Calculated properties

| crystal | symmetry | system | theory | remark | result |
|---|---|---|---|---|---|
| subsurface interstitial O under the Ta(110) surface | - | 1.6 O atoms/nm², most stable site 2.15 to 4.3 Å deep | rev-vdW-DF2 | - | height h of O above the top atoms of the bare surface -3.39 Å; nearest-neighbor O–Ta distance 2.03 Å; Bader effective charge of O -1.36 e |
| gaseous GaCl2(NMe2) | - | name: dichloro(dimethylamido)gallium | r²SCAN-D4//ωB97X-D3(BJ) | not checked against measurements | adiabatic ionisation potential (AIP) 8.15 eV; AEA 1.32 eV; anion vertical electron detachment energy (VEDE) 2.28 eV |
| gallium(III) nitride (GaN) | No. 186 | wurtzite, (10-10)[0001] shear, all other stress components relaxed | r²SCAN | - | strain normal to the shear plane at 21% shear strain -1.9 %; strain normal to the shear plane at 24.5% shear strain -2.5 %; strain normal to the shear plane at 28% shear strain -3.2 %; strain normal to the shear plane at 31.5% shear strain -3.8 % |
| 6-atom Mo cluster on bare Ti-terminated TiN(111) | - | unreacted on the surface | GGA-PBEsol | the same calculation in r2SCAN+rVV10 missed its lab check; a larger cell may hold a lower, longer shape; the slab's magnetism may be an artefact | energy of the heaped or upright form less the flat-lying form 0.99 eV |
| melt-quenched amorphous InGaZnO4 (quench rate 270 K/ps) | - | O atom (bonded to 1 Ga and 2 Zn; 3.12 Å from the defect) at interstitial H (charge -1; as H on metal; nearest metals Ga at 1.8 Å, Zn at 1.8 Å, Zn at 2.0 Å, Ga at 2.7 Å and In at 3.5 Å) | r²SCAN | not checked against measurements; a learned potential made the glass; usually not the lowest form at this charge; without the cell's charged background, about 0.2 eV higher per unit of positive charge; with the core hole its sign may differ | O 1s binding energy shift in the initial-state approximation, relative to the O mean in the pristine film -0.53 eV; change in the atom's initial-state O 1s binding energy on introducing the defect -0.04 eV |
| zirconium mononitride (ZrN) | No. 225 | vacancy-mediated Zn diffusion, substitutional on the N site, paired with V_N | PBEsol on r²SCAN geometries | the same calculation in r2SCAN missed its lab check | Q at fixed vacancy concentration 2.91 eV |
| the gas-phase ligand exchange HfF4 + Al(CH3)3 → Hf(CH3)F3 + Al(CH3)2F | - | - | collision-limit rate theory on r²SCAN-D4//ωB97X-D3(BJ) | not checked against measurements; no saddle was found, and the real rate may be far lower; the pair may be trapped as a complex | log10 k∞ at 100 °C (upper limit, k∞ in cm³ molecule⁻¹ s⁻¹) -10.3; log10 k∞ at 200 °C (upper limit, k∞ in cm³ molecule⁻¹ s⁻¹) -9.9; log10 k∞ at 300 °C (upper limit, k∞ in cm³ molecule⁻¹ s⁻¹) -9.7; log10 k∞ at 400 °C (upper limit, k∞ in cm³ molecule⁻¹ s⁻¹) -9.6 |
| a single Zr adatom on monolayer MoS2 | - | - | rev-vdW-DF2 | the same calculation in r2SCAN+rVV10 missed its lab check on metal adatoms; the adatom is metastable, as it's lower once it enters or rearranges the surface | atomic adsorption energy with respect to the isolated atom (negative means binding) -3.357 eV |
| amorphous indium gallium zinc oxide with an atomic ratio of In:Ga:Zn = 10:1:1 | - | O atom (bonded to 4 In; 3.11 Å from the defect) at an O vacancy (charge 0; the missing O was bonded to 3 In; nearest metals In at 1.3 Å, In at 1.9 Å, In at 2.5 Å, In at 3.6 Å and In at 3.6 Å) | HSE06 on r²SCAN geometries | such values missed their lab check; a learned potential made the glass; includes a lasting rearrangement of the glass | ¹⁷O C_Q 2.14 MHz |
| anatase titania | No. 141 | substitutional Fe impurity at the Ti site, charge -2, spin 2, about D2d symmetry, nucleus: Ti with 6 O at 1.83 to 2.00 Å, 3.75 Å from the atom with the most spin, mean of 4 alike | HSE | not checked against measurements | e²qQ/h of ⁴⁷Ti -25.1 MHz; asymmetry parameter of the electric-field-gradient (EFG) tensor 0.34 |
| Ru(10-10) with one Ru atom 3.0 Å below the surface replaced by Si | - | - | rev-vdW-DF2 | this method missed its lab check on pure metals | E_f(Si_Ru) with respect to solid Si and Ru -0.19 eV; energy change on moving the impurity to this site from an equivalent site 4.6 Å below the surface 0.10 eV |
| amorphous indium gallium zinc oxide with an atomic ratio of In:Ga:Zn = 1:2:1 | - | O atom (bonded to 2 In and 2 Ga at 1.87 to 2.48 Å), defect-free, melt-quenched sample 1 | HSE06 on r²SCAN geometries | such values missed their lab check; a learned potential made the glass | ¹⁷O C_Q 2.83 MHz |
| AlF adsorbed on Mo(110) | - | - | detailed balance with unit sticking on rev-vdW-DF2 | this method missed its lab check on binding energies | log10 k_des (s⁻¹) at 200 °C -10.8; log10 k_des (s⁻¹) at 300 °C -6.3; log10 k_des (s⁻¹) at 400 °C -3.1 |
| the reaction CH3CH2CHC* → CH3CHCHC* + H* on Si-terminated TiSi(210) (axes b < c < a) | - | - | harmonic transition-state theory on rev-vdW-DF2 | this method missed its lab check on barriers | log10 of the forward rate coefficient in s⁻¹ at 200 °C 9.6; log10 of the forward rate coefficient in s⁻¹ at 300 °C 10.1; log10 of the forward rate coefficient in s⁻¹ at 400 °C 10.5; log10 of the reverse reaction rate per site in s⁻¹ at unit coverages and 300 °C 9.3 |
| reaction Rh(CH2CHCHCH2)Cp(g) + 47/2 O3(g) → Rh(s) + 9 CO2(g) + 47/2 O2(g) + 11/2 H2O(g) | - | - | ωB97M(2) with measured sublimation enthalpies | the same calculation in ωB97M-V missed its lab check | enthalpy change of the reaction at 298 K -95.50 eV |
| pristine W(110) | - | reaction MoCl5 → MoCl4* + Cl* at a full inhibitor layer of N,N-dimethylaniline (bound by PhNMe2 → C8H10N* + ½ H2; 2.0 per nm²), less one molecule per cell,, slab cell with a surface area of 1.48 nm² | rev-vdW-DF2//r²SCAN+rVV10 | not checked against measurements | transition-state energy relative to the separated reactants -6.10 eV; activation energy Ea referenced to the adsorbed state 0.16 eV; ΔETS, inhibited minus uninhibited surface, each at its best site 0.04 eV; final-state energy with products adsorbed, relative to reactants at infinite separation -6.12 eV |
| brookite TiO2 with 2 Ti replaced by Zr in a cell of 8 formula units | - | one quasi-random cell, stress-free, space group Pc | r²SCAN+rVV10 | not checked against measurements; the brookite cell's phonons weren't tested | average Zr bond length 2.076 Å; effective coordination number of Zr 5.9; average Ti bond length 1.944 Å; effective coordination number of Ti 5.6 |
| cleavage of the ZrCl3–H bond in gas-phase ZrHCl3 | - | - | B2GP-PLYP-D3(BJ)//ωB97X-D3(BJ) | not checked against measurements | bond strength (BDE, 0 K) 2.86 eV |
| α-aluminium oxide | No. 167 | substitutional In impurity at the Al site, 1×10²⁰ cm⁻³ defects in the -2 charge state, In displaced from the lattice site on relaxation, without phonon–carrier scattering | r²SCAN + T-matrix and Boltzmann transport | this method missed its lab check on dopants that give free carriers; the defect's scattering is probably a little low | average rate of phonon scattering by defects at 2 THz 3.5 ns⁻¹; average rate of phonon scattering by defects at 3 THz 120 ns⁻¹; average rate of phonon scattering by defects at 4 THz 380 ns⁻¹; average rate of phonon scattering by defects at 6 THz 180 ns⁻¹; average rate of phonon scattering by defects at 8 THz 220 ns⁻¹; average rate of phonon scattering by defects at 12 THz 270 ns⁻¹ |
| hexafluoroacetylacetone (enol) adsorbed on fluorinated β-Ga2O3(010), with 2.9 terminal F and 8.7 bridging F per nm² | - | molecular adsorbate, areal density 0.73 nm⁻² | RPBE-D3//r²SCAN+rVV10 | not checked against measurements; the surface is metastable, as it has a lower form | Ead (negative values indicate attraction to the surface) -0.83 eV |
| hydroxylated (-111) face of monoclinic-phase HfO2 bearing 2.3 terminal and 2.3 bridging OH groups per square nanometer | - | adsorbed product of the step O-HfBr3* + H2O → O-HfBr2(OH)* + HBr (earlier: HfBr4 binds at O-H and loses Br as HBr), surface coverage 0.76 nm⁻² | r²SCAN on r²SCAN+rVV10 geometries | the product may have lower forms | ΔVL on adsorption with respect to the adsorbate-free substrate 0.08 eV |
| otherwise hydrogen-covered GaN (0001) face with a single Al atom incorporated at the closest equivalent outermost-layer site not directly bonded to the reaction center | - | reaction NH3(g) + CH3* → NH2* + CH4(g) (exchange with a surface group; the molecule's H atom bonds to the surface group's C atom, and the rest of the molecule stays on the surface) at a surface Ga atom, θ_H = 0.75 ML, neighbouring Ga site occupied by H, cell area 1.05 nm² | r²SCAN+rVV10 | - | change in activation energy on including ZPE, with the adsorbed state as the initial state -0.17 eV; ZPE contribution to the saddle-point energy relative to the separated reactants -0.02 eV; zero-point vibrational contribution to ΔE_ads in the pre-reaction state 0.15 eV; ZPE contribution to the overall reaction energy, with reactants and products both at infinite separation 0.05 eV |
| reactant-side complex on the gas-phase pathway from HfCl4 + cyclo[OSiH2OSiH2] to Hf(OSiH2OSiH2Cl)Cl3 | - | singlet; second reactant: a molecular model of a siloxane ring of two Si; surface modeled: silica | PBE0-D3(BJ)//ωB97X-D3(BJ) | not checked against measurements | enthalpy relative to the separated reactants at 298 K -83.8 kJ/mol |
| initially bare AlN(10-10), after adsorbing 1.1 HF per nm² | - | reaction HF(g) → HF(surface, split or whole), 0.93 nm² cell | (RPA+rSE)@PBEsol//r²SCAN+rVV10 | not checked against measurements | cumulative average reaction energy up to this coverage, starting from zero -3.55 eV |